Computed values

crystal; space group; functional; result
Sn₂CuS₄; Fd3̄m; r2SCAN; "Vzz(Cu) 0.00 ×10²¹ V/m²; Vzz(Sn) -0.95 ×10²¹ V/m²; asymmetry parameter of the electric field gradient at Sn 0.00; Vzz(S) 1.61 ×10²¹ V/m²; asymmetry parameter of the electric field gradient at S 0.00; magnitude of the S quadrupole coupling constant 2.71 MHz"
U₃Cs₂Po₂O₁₄; P1̄; r2SCAN; "Vzz(Cs) -4.99 ×10²¹ V/m²; asymmetry parameter of the electric field gradient at Cs 0.30; magnitude of the Cs quadrupole coupling constant 0.413 MHz; highest Cs NQR frequency 0.088 MHz; Vzz(Po) -74.7 ×10²¹ V/m²; asymmetry parameter of the electric field gradient at Po 0.28"
Cu₃CoO₆H₆Cl₂; C2/m; r2SCAN+U; "Vzz(Co) -9.72 ×10²¹ V/m²; asymmetry parameter of the electric field gradient at Co 0.92; magnitude of the Co quadrupole coupling constant 98.7 MHz; highest Co NQR frequency 19.2 MHz; Vzz(Cl) 2.66 ×10²¹ V/m²; asymmetry parameter of the electric field gradient at Cl 0.08"
K2NaTlO3; P21/c; r2SCAN; "Vzz(Na) 0.94 ×10²¹ V/m²; asymmetry parameter of the electric field gradient at Na 0.11; magnitude of the Na quadrupole coupling constant 2.37 MHz; highest Na NQR frequency 1.19 MHz; Vzz(Tl) 34.2 ×10²¹ V/m²; asymmetry parameter of the electric field gradient at Tl 0.72"
SnFeCaF₆; P4₂nm; r2SCAN+U; "Vzz(Ca) -0.82 ×10²¹ V/m²; asymmetry parameter of the electric field gradient at Ca 0.32; magnitude of the Ca quadrupole coupling constant 0.805 MHz; highest Ca NQR frequency 0.171 MHz; Vzz(Fe) 13.3 ×10²¹ V/m²; asymmetry parameter of the electric field gradient at Fe 0.29"
VBiAgO₅; P1̄; r2SCAN; "Vzz(Ag) -6.40 ×10²¹ V/m²; asymmetry parameter of the electric field gradient at Ag 0.22; Vzz(Bi) -68.7 ×10²¹ V/m²; asymmetry parameter of the electric field gradient at Bi 0.34; magnitude of the Bi quadrupole coupling constant 701 MHz; highest Bi NQR frequency 116 MHz"
HgGa4P4Se; R3m; r2SCAN; "Vzz(Se) 20.3 ×10²¹ V/m²; asymmetry parameter of the electric field gradient at Se 0.00"
Na2Cr3Te2Se4; C2/m; r2SCAN; "Vzz(Na) -0.51 ×10²¹ V/m²; asymmetry parameter of the electric field gradient at Na 0.42; magnitude of the Na quadrupole coupling constant 1.28 MHz; highest Na NQR frequency 0.659 MHz; Vzz(Te) -12.8 ×10²¹ V/m²; asymmetry parameter of the electric field gradient at Te 0.25"